Simulation summary

r2SCAN predicts that VRuRhZn (F-43m) has a lattice constant a of 5.961 Å, a density of 10.05 g/cm³ and a mean distance to the nearest neighbour of 2.581 Å.
r²SCAN+rVV10 predicts that Ti2Mo2Se5Te3 (P3m1) has a lattice constant a of 3.478 Å, a lattice constant c of 26.78 Å, a density of 6.306 g/cm³, a mean distance to the nearest neighbour of 2.595 Å, a shortest distance from Mo to its first shell of neighbours of 2.556 Å and a longest distance from Mo to its first shell of neighbours of 2.720 Å.
r2SCAN gives MgTi2C (R-3m) a lattice constant a of 3.089 Å, a lattice constant c of 22.30 Å, a density of 3.571 g/cm³ and a mean distance to the nearest neighbour of 2.353 Å.
r2SCAN predicts that RbK2NaBr4 (P2/m) (+3% biaxial strain in the (001) plane) has a lattice constant a of 8.245 Å, a lattice constant b of 4.767 Å, a lattice constant c of 7.854 Å, a density of 2.906 g/cm³, a mean distance to the nearest neighbour of 3.247 Å and a shortest distance from Br to its first shell of neighbours of 3.171 Å.